Calculated properties

With r²SCAN+rVV10, we obtain for the band of the O-H stretch of hydrogen-bonded OH bonded to Si (the 3rd highest in wavenumber of 3 such; one mode per cell) at the reacting site before the step O-H* + HfCl4 → O-HfCl3* + HCl on amorphous SiO₂ surface with 4.1 OH groups per nm² (cell covering 1.5 square nanometres) (remark: not checked against measurements; one small patch, and a learned potential made the glass) an IR band intensity per simulation cell (electric field along the surface normal) of 31 km/mol.
With PBEsol, we obtain for the band of the antisymmetric C-H stretch of CH3 bonded to C (6 modes per cell) at the reacting site after the step Si-H* + Hf(NEtMe)4 → Si-Hf(NEtMe)3* + HNEtMe on Si(100)-(2×1), with one H on each dimer atom (1.2 nm² cell) (remark: not checked against measurements; the product may have lower forms; rough, from few k-points) an IR band intensity per simulation cell (sum over both field directions parallel to the surface) of 120 km/mol.